Calculated properties

Formula	Case	Method	Remark	Result
O vacancy near the amorphous Al2O3/amorphous InGaZn4O7 interface	distance to interface 1 = 5.0 Å, in a-InGaZn4O7, nearest neighbors 1 × Ga, 3 × Zn	DFT-HSE06	one site in one model; the glass itself may hold the carrier; includes a wider rearrangement of the stack; a lower structure may be missing; this method missed its lab check	ε(+2/0) − E_VBM, a-InGaZn4O7 1.86 eV; trap depth below the conduction band of amorphous InGaZn4O7, +2/0 transition 0.61 eV; ε(+2/0) − E_VBM, a-Al2O3 1.58 eV; trap depth below the conduction band of amorphous Al2O3, +2/0 transition 3.86 eV
O vacancy near the amorphous HfO2/amorphous InGaZn4O7 interface	distance to interface 1 = 0.2 Å, in a-HfO2, nearest neighbors 2 × Hf, 1 × Zn	HISS	one site in one model; one charge is only metastable; the defect moves or rebonds away from this site; a lower structure may be missing; the same calculation in HSE06 missed its lab check	ε(+2/0) − E_VBM, a-InGaZn4O7 5.21 eV